According to PBEsol on r2SCAN geometries, the La_{Al} defect in ScAl intermetallic (Pm-3m, #221) (chemical potentials bounded by the elemental phases or spontaneous vacancy formation, competing compounds not considered) (remark: not checked against measurements; may not be converged with the cell's size) has a dissolution energy of La from bulk La (Sc-rich) of 1.67 eV and a dissolution energy of La from bulk La (Al-rich) of 2.60 eV. At the r2SCAN meta-GGA level, the Cl_{S}-N_{S} complex in 2H-MoS2 (P63/mmc, #194) (2H polytype, at the measured lattice, charge -1, Cs symmetry, local vibrational mode: the highest of 4) shows a kinetic energy distribution (KED) fraction for the N atom in the defect of 0.93, a mode KE fraction on one Mo (1.96 Å from defect N) of 0.04 and a polar angle θ of the displacement relative to c (defect N) of 85 °. According to r2SCAN molecular dynamics, the recoil ejection of MoH from the surface of initially clean Mo(110) surface with H at a coverage of 14.3 × 10¹⁴ cm⁻² (8.426 eV outward recoil normal to the surface applied to all of MoH including shared ligands, one trajectory, 10 Mo-Mo, 2 Mo-H, 2 H-Mo bonds to the surface, Mo 1.08 Å below the highest atom, A = 0.84 nm², T = 0 K, fragment tracked as kicked atoms plus retained ligands, lost pieces excluded) has a surface-ward force on the departing fragment at 13.99 fs of 3.37 eV/Å, a surface-ward force on the departing fragment at 27.19 fs of 2.60 eV/Å, a surface-ward force on the departing fragment at 42 fs of 2.09 eV/Å, a surface-ward force on the departing fragment at 60.69 fs of 2.58 eV/Å, a surface-ward force on the departing fragment at 80.46 fs of 2.44 eV/Å and a surface-ward force on the departing fragment at 109.06 fs of 1.80 eV/Å. At the PBE0-D3(BJ) on r2SCAN+rVV10 geometries level, the reaction W-O + HBr → W-Br + H-O of one molecule with one W-O bond in WO3 (amorphous) (a single 1.76 Å bond, picked for its low product energy, between the attacked W (bound to 5 O) and the leaving O (bound to 2 W, bond angle 126°)) (remark: a learned potential made the glass; its cells are open ones, with large voids) shows a calculated band gap at Γ of the host cell before the molecule is added of 4.34 eV. According to RPBE on r2SCAN geometries, substitutional phosphorus on an ruthenium site in a-Ru70Ta30 (unweighted average over sites) (remark: the same calculation in r2SCAN missed its lab check; a learned potential made the glass; sites were chosen for an easy hop of the host's atom) has a difference in vacancy-mediated diffusion activation energy from Ru self-diffusion, taken as barrier difference less vacancy binding energy of -0.27 eV. According to r2SCAN ΔSCF on HSE06 geometries, a Si atom (bonded to 1 O at 1.66 Å, 1 N at 1.73 Å and 2 Si at 2.33 to 2.37 Å; bonded to the added N; 0.6 Å into the Si from the interface) at a Si dangling bond (backed by two Si and one O) with added NH2 (charge 0; 0.4 Å into the amorphous HfO2 from the interface) in a stack of HfO2-on-silicon system with (001) substrate orientation (remark: atoms' shifts narrowly missed their lab check; one small model of the interface; the frozen core made Si's shifts 12% too large in test molecules) has a Si 2p core-level shift relative to the same atom in the defect-free structure of 0.22 eV. According to RPBE ΔSCF on r2SCAN+rVV10 geometries, an O atom (bonded to H and C, and to Cu of the surface) of intact adsorbed tBuOH on clean (111) surface of copper (surface coverage 1.14 nm⁻²) (remark: its lab check passed, but had no case like this) has a BE(O 1s) relative to the Fermi edge with single-line experimental calibration of 532.68 eV. According to CCSD(T)//ωB97X-D3(BJ), the homogeneous gas reaction in which BBr2CH3 and Al(CH3)3 swap ligands to yield BBr(CH3)2 and Al(CH3)2Br (remark: not checked against measurements; its basis overbinds saddles with such heavy atoms, so the barrier is probably too low) has a 298 K activation enthalpy for the singlet channel measured from the separated-reactant asymptote of -9.4 kJ/mol.